{"compound": "amorphous InGaZnO4", "system": "O atom (bonded to 1 In, 1 Ga and 2 Zn; 2.99 Å from the defect) at an O vacancy holding one H (charge -1; as H on metal; the missing O was bonded to 2 In and 2 Zn; nearest metals Zn at 1.6 Å, Zn at 2.2 Å, In at 2.3 Å, In at 2.6 Å and Zn at 3.1 Å)", "method": "HSE06 on r2SCAN geometries", "remark": "such values missed their lab check; a learned potential made the glass; it may ionize in a larger cell; metals trap two of the electrons, and in HSE06 such forms are almost never as stable as charge +1; includes a lasting rearrangement of the glass", "quadrupole coupling C_Q of ¹⁷O [MHz]": -3.22}